Simulation summary

HSE06 gives a Mg–Y defect pair (Mg_{Hf}–Y_{Hf}) in monoclinic hafnium dioxide (P2₁/c) (minimum-energy configuration at every charge state) (remark: not checked against measurements) a change in formation energy at a hydrostatic volume change of -1.5% (charge -1, Fermi level at the valence band top) of 140 meV, a change in formation energy at a hydrostatic volume change of +1.5% (charge -1, Fermi level at the valence band top) of -104 meV, a change in formation energy at -2% biaxial strain in the (001) plane (charge -1, Fermi level at the valence band top) of 309 meV, a change in formation energy at +2% biaxial strain in the (001) plane (charge -1, Fermi level at the valence band top) of -352 meV, a change in formation energy at -1% strain under uniaxial stress along [100] (charge -1, Fermi level at the valence band top) of 134 meV and a change in formation energy at +1% strain under uniaxial stress along [100] (charge -1, Fermi level at the valence band top) of -134 meV.
HSE06 ΔSCF on r2SCAN geometries predicts that a Ga atom (with a share of the trapped electrons; neighbours O at 1.83, 1.86 and 1.87 Å; nearest metal In at 2.75 Å; 1.43 Å from the defect) at an O vacancy with one H 4.0 Å away (charge -1; as H on metal; the missing O was bonded to 1 In, 1 Ga and 1 Zn; the metals nearest to the vacant site are Ga at 1.4 Å, In at 1.7 Å, Zn at 2.2 Å, Zn at 3.3 Å and In at 3.5 Å) in amorphous InGaZnO₄ (a-InGaZnO₄) (remark: not checked against measurements; a learned potential made the glass; metals trap two of the electrons, and in HSE06 such forms are almost never as stable as charge +1; without the cell's charged background, about 0.2 eV higher per unit of positive charge) has a core-level Ga 2p binding-energy shift (relative to its element's mean in the defect-free film) of -0.53 eV.
HSE06 predicts that the H interstitial (Hᵢ) in cubic scandium(III) oxide (μ_tot(q = +1) = 0 μB, μ_tot(q = 0) = 1 μB) (remark: one charge is never the lowest (negative U)) has a mass-weighted displacement ΔQ between the charge states (+1/0) of 2.86 amu^½ Å and a largest displacement of an atom between the charge states (+1/0) of 1.83 Å.
HSE06 gives substitutional Os on the Al site (Os_{Al}) in 2H-aluminium nitride (μ_tot(q = +1) = 0 μB, μ_tot(q = 0) = 1 μB) (remark: such values missed their lab check) a relaxation energy (charge +1, from the geometry of charge 0) of 0.80 eV, a Huang Rhys factor (charge +1, from the geometry of charge 0) of 14, an effective phonon energy (charge +1, along the +1/0 configuration coordinate) of 47 meV, a relaxation energy (charge 0, from the geometry of charge +1) of 0.76 eV, a Huang Rhys factor (charge 0, from the geometry of charge +1) of 14 and an effective phonon energy (charge 0, along the +1/0 configuration coordinate) of 45 meV.